Simulation summary

- Al₂SbAs (No. 123), uniaxially strained by +2.4% along [110], zero transverse strain: r2SCAN+SOC electronic density of states near the Fermi level (within about 0.2 eV) 0.475 states/eV per atom, Fermi velocity averaged over the Fermi surface 6.164 10⁵ m/s, tension-positive uniaxial stress 2.971 GPa
- hexagonal YSi₂, uniaxial strain ∥ [0001]: -0.8%: LDA electronic density of states near the Fermi level (within about 0.2 eV) 0.570 states/eV per atom, Fermi velocity averaged over the Fermi surface 7.045 10⁵ m/s, energy relative to the unstrained structure 0.372 meV atom⁻¹, tension-positive uniaxial stress -1.130 GPa
- Ti₂AgCu (No. 99): LAK electronic density of states near the Fermi level (within about 0.2 eV) 0.588 states/eV per atom, Fermi velocity averaged over the Fermi surface 3.635 10⁵ m/s
- In₂Al₂N₃Sb (No. 6), +3% biaxial strain parallel to (100), zero out-of-plane strain: LDA electronic density of states near the Fermi level (within about 0.2 eV) 0.153 states/eV per atom
- HfMoS3Te (P3m1), at 0.5 GPa: HSE06+D3(BJ) electronic density of states near the Fermi level (within about 0.2 eV) 0.477 states/eV per atom
- SiRu₂O₆ (No. 162): HSE06 electronic density of states near the Fermi level (within about 0.2 eV) 0.132 states/eV per atom, electron spin polarization in an energy window around E_F -88.49 %, maximum local spin moment 1.306 μB
- hcp Ba (P63/mmc): r2SCAN-L electronic density of states near the Fermi level (within about 0.2 eV) 1.720 states/eV per atom, Fermi velocity averaged over the Fermi surface 2.467 10⁵ m/s
- Au2SnSTe2 (P3m1): rev-vdW-DF2 electronic density of states near the Fermi level (within about 0.2 eV) 0.531 states/eV per atom
- Nb₅Fe (No. 123): r2SCAN electronic density of states near the Fermi level (within about 0.2 eV) 1.014 states/eV per atom, electron spin polarization in an energy window around E_F 9.56 %, maximum local spin moment 2.100 μB
- Hf₂Se (No. 194): MS-PBEl electronic density of states near the Fermi level (within about 0.2 eV) 0.367 states/eV per atom
- ZrTiB₄ (No. 71): LDA (VWN) electronic density of states near the Fermi level (within about 0.2 eV) 0.119 states/eV per atom
- BaZrP₂ (No. 166): HSE06 electronic density of states near the Fermi level (within about 0.2 eV) 0.093 states/eV per atom, G_H 48.18 GPa, isotropic Young's modulus in the Voigt–Reuss–Hill (VRH) scheme 119.3 GPa, C11 128.7 GPa, C12 36.58 GPa, C13 50.74 GPa